compound & symmetry & case & method & remark & ²⁹Si Fermi contact term [MHz] & ²⁹Si dipolar hyperfine coupling T (A∥ = a_iso + 2T) [MHz] \\
\hline
beta-Si3N4 & P63/m & vacancy-H pair (V_N–H_i), charge -1, spin 1/2, on the N site with 3 Si at a mean 1.74 Å, about C1 symmetry, nucleus: Si with 1 H at 1.58 Å and 3 N at 1.74 to 1.77 Å, with the most spin & PBEsol on HSE06 geometries & this charge is never the stable one; the isotropic part lacks core polarization & -508 & -29.3 \\
Si & - & Ga-Fe pair (Ga_Si–Fe_i), charge 0, spin 3/2, about C3v symmetry, nucleus: Si with 4 Si at 2.34 to 2.36 Å, 4.79 Å from the atom with the most spin, mean of 3 alike & PBEsol on HSE06 geometries & the isotropic part lacks core polarization & 2.35 & -0.65 \\
4H-SiC & - & N-O pair (N_C–O_C), 4H polytype, charge 0, spin 1/2, on the hexagonal site of C and the quasi-cubic site of C, about Cs symmetry, nucleus: Si with 4 C at 1.87 to 1.90 Å, 3.1 Å from the atom with the most spin, mean of 2 alike & PBEsol on HSE06 geometries & this charge is never the stable one; the isotropic part lacks core polarization & -44.6 & -0.61 \\
α-quartz SiO2 & P3221 & Al-N pair (Al_Si–N_O), charge +1, spin 1/2, about C1 symmetry, nucleus: Si with 4 O at 1.58 to 1.73 Å, 2.84 Å from the atom with the most spin & DD-PBE0 on HSE06 geometries & the isotropic part lacks core polarization & 9.29 & -0.46 \\